Computed values

Formula	Symmetry	Case	Method	Remark	Result	experiment
F₄PdSr	#140	-	GGA-PBE	doubtful	harmonic average of the effective mass of holes over crystal directions 5.013 m0	-
AlGa₂InO₆	#8	+3% [010] uniaxial strain	LDA	doubtful	harmonic average of the effective mass of holes over crystal directions 3.024 m0	-
Br₂CaCl₂Mg	#8	-	LDA	-	harmonic average of the effective mass of holes over crystal directions 0.916 m0	-
YAlPAs	R3m	-	GGA-PBE	doubtful	harmonic average of the effective mass of holes over crystal directions 1.425 m0	-
Cl₆GeK₂Sn	#6	-	r²SCAN	doubtful	harmonic average of the effective mass of holes over crystal directions 1.034 m0	-
HfZrO4	R-3m	-	GGA-PBE	-	harmonic average of the effective mass of holes over crystal directions 0.718 m0	-
C₂Mg₂O₃Te₃	#5	-	GGA-PBE	-	harmonic average of the effective mass of holes over crystal directions 0.345 m0	-
Al₃As₂P	#119	-	LAK	-	harmonic average of the effective mass of holes over crystal directions 0.316 m0; Voigt–Reuss–Hill shear modulus 50.63 GPa; isotropic Young's modulus in the Voigt–Reuss–Hill (VRH) scheme 124.8 GPa; elastic stiffness coefficient c11 154.0 GPa; elastic stiffness coefficient c12 23.95 GPa	-
Ag₆I₂STe	#5	-	GGA-PBE	-	harmonic average of the effective mass of holes over crystal directions 0.811 m0	-
Ge₃S₄Sn	#6	-	LAK	-	harmonic average of the effective mass of holes over crystal directions 0.493 m0	-
AuBr	I41/amd	at 4 GPa	r²SCAN	-	harmonic average of the effective mass of holes over crystal directions 0.364 m0	-
Al₃La₂O₉Y	#164	-0.8% [11-20] uniaxial strain	r²SCAN	doubtful	harmonic average of the effective mass of holes over crystal directions 0.877 m0	-
HfSn2TiO8	C2/m	-	WC	-	harmonic average of the effective mass of holes over crystal directions 1.704 m0	-
AlGa₂N₃	#8	-	GGA-PBEsol	-	harmonic average of the effective mass of holes over crystal directions 0.519 m0	-
Ba2InSbO6	P4/mmm	-	r²SCAN	doubtful	harmonic average of the effective mass of holes over crystal directions 0.632 m0	-
SnO (tin monoxide)	#31	+1% [001] uniaxial strain	rSCAN	-	harmonic average of the effective mass of holes over crystal directions 0.853 m0	-
ClLi₄N	#166	-1% (0001) biaxial strain	GGA-PBEsol	doubtful	harmonic average of the effective mass of holes over crystal directions 0.977 m0	-
GeN₄SiZn₂	#7	+0.75% (001) biaxial strain	PBE+D3	-	harmonic average of the effective mass of holes over crystal directions 1.071 m0	-
Ga₂InO₆Sc	#146	-	GGA-PBE	doubtful	harmonic average of the effective mass of holes over crystal directions 1.880 m0	-
S₂Se₃TeZr₃	#146	-	GGA-PBE	doubtful: the gap is so narrow that the bands may be inverted	harmonic average of the effective mass of holes over crystal directions 0.306 m0	-
RbKSe3	Cmc21	on the lattice of RbKS3	GGA-PBEsol	-	harmonic average of the effective mass of holes over crystal directions 0.881 m0	-
orthorhombic lead chloride	-	+2.4% (010) biaxial strain	rSCAN	-	harmonic average of the effective mass of holes over crystal directions 4.418 m0	-
AgNaS	#63	-	GGA-PBEsol	-	harmonic average of the effective mass of holes over crystal directions 0.461 m0	-
Cd₃Mg₃Se₈Zn₂	#6	-	rSCAN	-	harmonic average of the effective mass of holes over crystal directions 0.412 m0	-
MgO₂Zn	#164	+1.2% [11-20] uniaxial strain	r²SCAN	-	harmonic average of the effective mass of holes over crystal directions 1.328 m0; elastic strain energy 1.100 meV/atom; applied uniaxial stress (σ > 0 for tension) 3.056 GPa	-
AlN₂Sc	#8	+1.5% [001] uniaxial strain	r²SCAN	doubtful	harmonic average of the effective mass of holes over crystal directions 2.132 m0	-
AlCuO₈W₂	#15	-	GGA-PBEsol	-	harmonic average of the effective mass of holes over crystal directions 2.489 m0	-
GeMg₂O₆Ti	#146	+1.2% (0001) biaxial strain	RPBE	doubtful	harmonic average of the effective mass of holes over crystal directions 2.022 m0	-
NaScF₄ (sodium scandium tetrafluoride)	#174	+2% (11-20) biaxial strain	r²SCAN	doubtful	harmonic average of the effective mass of holes over crystal directions 6.443 m0	-
β-indium monoselenide	-	-	PBE+D3(BJ)	-	harmonic average of the effective mass of holes over crystal directions 0.118 m0	InSe (γ, R3m): hole mass = 0.17 m_e (along c, photoluminescence)
MoSe₈W₃	#187	-	PBE+D3(BJ)	-	harmonic average of the effective mass of holes over crystal directions 0.886 m0	-
SSe₃Zr₂	-	ultrathin sheet, in-plane εxx = εyy = +1.5%	GGA-PBEsol	-	harmonic average of the effective mass of holes over crystal directions 0.182 m0; elastic strain energy 4.426 meV/atom; average in-plane stress (tensile positive) 1.188 N/m	-